First-principles data

Calculations on PtSiS (P2$_{1}$3) with r²SCAN+rVV10 yield a volume per atom of 16.2 A^3/atom.
With DFT (r2SCAN), we obtain for YZrPd$_{6}$ (Fm$\bar{3}$m) a volume per atom of 16.5 A^3/atom.